First-principles data

tetragonal LiGa2AsS2 in I-4m2, no. 119
functional: HSE06 with spin-orbit coupling where it matters, averaged at 300 K, over all directions
average hole effective mass (HSE06): 0.64 mₑ

low cristobalite (SiO2)
functional: HSE06
formation energy: -2.9 eV/atom
measured: formation enthalpy -907.6 kJ/mol (low-cristobalite, 298 K)

monoclinic Cs6MnHfO6 in P2_1, no. 4
functional: r2SCAN+U
K0: 31 GPa

Hg2WO5 in P1, (10-1) surface
functional: r²SCAN
specific surface energy: 0.2 J m⁻²

NaGaBiSb3 in Pnma, temperature: 300
functional: r2SCAN+rVV10
lattice thermal conductivity along the most conductive direction at 300 K (BTE, r2SCAN): 1.42 W m⁻¹ K⁻¹
isotope-pure κph at T = 300 K, averaged over directions (BTE, r2SCAN): 0.75 W m⁻¹ K⁻¹
4ph scattering rate Γ_4ph normalised by the total rate for heat-carrying modes at 300 K (BTE with r2SCAN force constants): 14.1 %
r2SCAN BTE mean free path Λ50 at 50% thermal conductivity accumulation at 300 K: 8.7 nm
BTE-calculated LTC along the a axis at 300 K using r2SCAN: 0.42 W m⁻¹ K⁻¹
r2SCAN lattice thermal conductivity κL in the b direction at 300 K from the phonon Boltzmann equation: 1.42 W m⁻¹ K⁻¹

orthorhombic BaHo2PdO5 in Pnma, no. 62
functional: r²SCAN
K0: 125 GPa

trigonal Li5Au5Sb in P3m1, no. 156
functional: r2SCAN+rVV10
magnetization M: 0.0 μ_B/atom

FeNi2Zn in P4/mmm
functional: r²SCAN
remark: the magnetic order is undecided
magnetization M: 1.0 μ_B/atom

NiAs-type MgS
functional: GW (G₀W₀@r2SCAN)
calculated band gap: 5.4 eV

InAl3As4 in P-43m, (210) surface
functional: r2SCAN+rVV10
specific surface energy: 1.1 J m⁻²

tetragonal ZnMnS2 in P-4m2, no. 115, temperature: 300
functional: Boltzmann equation in r2SCAN
remark: without scattering by spins
average lattice thermal conductivity at 300 K (r2SCAN): 22.8 W m⁻¹ K⁻¹
lattice contribution to the thermal conductivity along the least conducting axis at 300 K, calculated by solving the BTE with the r²SCAN functional: 21.94 W m⁻¹ K⁻¹
κph anisotropy ratio (max/min, 300 K, r2SCAN-BTE): 1.06

rhombohedral Ba6SrTh(BO3)6 in R-3, no. 148
functional: PBE0
formation energy: -3.0 eV/atom

orthorhombic Ti2WB4 (114) surface in Imm2, no. 44
functional: r²SCAN
specific surface energy: 3.5 J m⁻²

rhombohedral WMoO6 in R3, no. 146
functional: r²SCAN
calculated band gap: 2.4 eV

monoclinic BeAs2 in C2/c, no. 15, temperature: 300, mass of: Be, mass: 27.0
functional: Boltzmann equation in PET-MAD, on a structure that the potential relaxed and DFT didn't, with Be's mass set to 27
average κL at 300 K (MLIP, BTE, one element's mass modified): 28.61 W m⁻¹ K⁻¹
largest eigenvalue of the κl tensor at 300 K (Peierls–Boltzmann equation, machine-learned force field, mass of one species rescaled): 30.86 W m⁻¹ K⁻¹
Boltzmann-transport lattice thermal conductivity κl along the poorest-conducting direction at 300 K from a machine-learned force field after mass substitution on one element: 24.54 W m⁻¹ K⁻¹
lattice thermal conductivity anisotropy ratio κ_max/κ_min at 300 K (BTE, machine-learned potential, one element's mass changed): 1.26
average isotopically pure lattice thermal conductivity at 300 K (BTE, machine-learning potential, atomic mass of one element changed): 28.61 W m⁻¹ K⁻¹
phonon ⟨Γ/ω⟩ at 300 K (MLIP, BTE, modified mass for one element): 0.37 %

tetragonal MgRhGe in P4/nmm, no. 129
functional: phonons alone in r2SCAN, at 300 K
r2SCAN electron mean free path at 300 K: 6.1 nm

rhombohedral Ru4Te7Se in R3, no. 146, wavelength: 670, thickness: 2500, diameter: 30, bias: 5, gap: HSE06, bands: semilocal, shift: 0.13
functional: AMSET (on r2SCAN's bands)
remark: with an input set by hand
electron mobility (μe) in the PD: 446.3 cm² V⁻¹ s⁻¹
μh (photodiode): 36.1 cm² V⁻¹ s⁻¹

tetragonal Zr2TiGeO8 in I-42m, no. 121
functional: r²SCAN
density: 5.73 g/cm³
E_hull (compound itself excluded from the hull): 93 meV atom⁻¹
cohesion energy: 6.63 eV/atom

orthorhombic Ca4GeSi (130) surface in Cmmm, no. 65
functional: r²SCAN
remark: perhaps lowered by a distortion
specific surface energy: 0.6 J m⁻²

BeB2O4 in P-1
functional: r²SCAN
density: 3.16 g/cm³
E_hull (compound itself excluded from the hull): 20 meV atom⁻¹
cohesion energy: 6.62 eV/atom

tetragonal AgSbTe2 in P-42_1m, no. 113
functional: r2SCAN+rVV10
density: 6.55 g/cm³
E_hull (compound itself excluded from the hull): 61 meV atom⁻¹
cohesion energy: 2.77 eV/atom
measured: AgSbTe2 (Fm-3m): density 7.12 g/cm³ (X-ray density)

tetragonal Zn2AuGaSe4 in I-42m, no. 121
functional: r²SCAN
magnetization M: 0.0 μ_B/atom

orthorhombic (NO)(BF4) in Pnma, no. 62
functional: the Bethe-Salpeter equation for an X-ray absorption spectrum (on r2SCAN's bands)
BSE absorption cross-section at the first N K-edge peak: 16.88 Mb

SnGeAs2 in R3m
functional: r2SCAN+rVV10
average volume per atom: 26 Å³/atom